Computed values

Within B3PW91, Na₂InBiI₆ in #146 (ε_biax = +0.5% in the (0001) plane) is found to have a calculated electronic band gap of 2.68 eV.
Pb2CGe in R3m (+0.75% uniaxial strain along [0001]) was studied in WC, where its near-Fermi-level density of states (DOS, window half-width ≈ 0.2 eV) equals 0.249 states/eV per atom and its average v_F equals 5.752 10⁵ m/s.
Ni₂W₂Si₃Ge in #99 was studied in DFT-r2SCAN, where its formation enthalpy equals 0.06 eV/atom.
Within revTPSS, Hf5Al in P-62m (on the lattice of Ti5Al) is found to have a calculated electronic band gap of 0.00 eV.
K2NiF4-type Ca₂GeO₄ was studied in DFT-PBEsol, where its calculated minimum vertical band gap equals 3.778 eV.
ScCuPb in #189 was studied in DFT-r2SCAN, where its mean atomic volume equals 19.9 A^3/atom.
Ti₂Cu₃Al in #65 was studied in DFT-PBEsol, where its mean atomic volume equals 13.6 A^3/atom.
HfZrCo2Zn2 in Amm2 was studied in PET-OMat-S (machine-learned potential), where its bulk elastic modulus equals 138 GPa.